DFT results

DFT (PBEsol) run on ZrPtSi2 in Pmc2_1, +2% uniaxial strain parallel to [010] finished: cell volume per atom = 16.2 Å3/atom